DFT results

monoclinic Pd2Ni3 (Pm) by AM05 => electronic DOS in a window of about ±0.4 eV centered on the Fermi energy 1.542 states/eV per atom, spin polarisation of the electronic states near the Fermi level -61.72 %, largest single-site spin moment (m_max) 0.764 μ_B
cubic Ba2AuP (Fm-3m), (110) slab, t_film = 8.3 Å by HSE06 => EA 2.43 eV
tetragonal Ag5Al2 (I4/mmm), (110) slab, t_film = 10.8 Å by PBEsol => surface energy 1.07 J/m²
orthorhombic HfTa5W6 (Immm) by r2SCAN => electronic DOS in a window of about ±0.4 eV centered on the Fermi energy 0.859 states/eV per atom
tetragonal BaPdCuSb2 (P4/nmm), (100) slab, t_film = 7.0 Å by HSE06 => work function Φ 4.07 eV
monoclinic Ti5C3Si2 (C2/m) by r2SCAN => unit-cell parameter a 5.298 Å, cell parameter along the b axis 3.060 Å, lattice parameter c 15.34 Å, mass per unit volume 4.456 g/cm3, nearest-neighbor distance averaged over all atoms 2.225 Å, C–neighbour distance averaged over the 6 closest atoms 2.129 Å
triclinic HfCu8In3 (P1) by r2SCAN => unit-cell parameter a 4.967 Å, cell parameter along the b axis 4.967 Å, lattice parameter c 8.633 Å
trigonal HgSnS (P3m1), (11-20) slab, t_film = 3.9 Å by r2SCAN => theoretical band-gap energy 1.66 eV
cubic LiNbIrAl (F-43m) by PBEsol => lowest optical-branch frequency at the BZ center (negative for an imaginary mode) 197.4 cm⁻¹
ZrS2, thin film exposing the (001) face, thickness t ≈ 13 Å by TASK => theoretical direct gap E_g,dir 1.175 eV
BaMo3Te3 (P63/m) by r2SCAN => electronic DOS in a window of about ±0.4 eV centered on the Fermi energy 0.522 states/eV per atom
Hf4GeSi (P4/mcc), (101) surface, 10.2 Å film by TM (remark: doubtful: it includes the strain energy of another functional's geometry) => surface energy 2.52 J/m²
Fe15Pd (Pm-3m), neutral Pd-on-Fe antisite (site 4 of 4), 32-atom cell, Fe-rich by PET-OMat-S (machine-learned potential) => formation energy E_f -0.07 eV
BaCaZnIn (F-43m) by BEEF-vdW => theoretical band-gap energy 0.00 eV
monoclinic NbTe4 (C2/c), Ba(Nb) defect, 1-in-6 replacement by PBEsol => theoretical E_LUMO − E_HOMO 0.000 eV
hexagonal ZrPdSi (P-62m), (10-10) slab, t_film = 5.7 Å by r2SCAN => surface energy 2.35 J/m²